Computed values

With r2SCAN+U, we obtain for PbLaFe$_2$O$_6$ (Imm2, #44) a saturation magnetic polarisation J$_s$ of 0.88 T and a spin polarization of the density of states at the Fermi level of 100 %.
With r²SCAN, we obtain for TlCuCrS$_3$ (P2$_1$/m, #11) a saturation magnetic polarisation J$_s$ of 0.22 T and a spin polarization of the density of states at the Fermi level of 48 %.
With r2SCAN+rVV10, we obtain for Nb$_2$F$_{13}$ (P-1, #2) a saturation magnetic polarisation J$_s$ of 0.058 T.
Calculations on La$_3$Rh (Pnma, #62) with r²SCAN yield a saturation magnetic polarisation J$_s$ of 0.056 T and a spin polarization of the density of states at the Fermi level of 6 %.
With r²SCAN, we obtain for Ni$_5$RhPt$_4$ (P4/mmm, #123) a saturation magnetic polarisation J$_s$ of 0.63 T and a spin polarization of the density of states at the Fermi level of -59 %.
With r2SCAN+rVV10, we obtain for Rb2AgEuCl6 (Fm-3m) a saturation magnetic polarisation J$_s$ of 0.23 T and a spin polarization of the density of states at the Fermi level of 100 %.
Calculations on Cs$_2$KAmBr$_6$ (Fm-3m, #225) with r2SCAN+rVV10 yield a saturation magnetic polarisation J$_s$ of 0.17 T.
Calculations on K2LiMnO4 (C2/m) with r2SCAN+U yield a saturation magnetic polarisation J$_s$ of 0.20 T.
Calculations on LiFePuO$_6$ (P4$_2$nm, #102) with r2SCAN+U yield a saturation magnetic polarisation J$_s$ of 0.57 T.
Calculations on Rb$_3$TlNp$_3$S$_8$ (R-3m, #166) with r2SCAN+rVV10 yield a saturation magnetic polarisation J$_s$ of 0.24 T.
With r²SCAN, we obtain for VNi$_3$Pt$_6$ (P2$_1$/m, #11) a saturation magnetic polarisation J$_s$ of 0.22 T and a spin polarization of the density of states at the Fermi level of -51 %.
Calculations on Al$_2$VO$_5$ (Cmcm, #63) with r2SCAN+U yield a saturation magnetic polarisation J$_s$ of 0.15 T.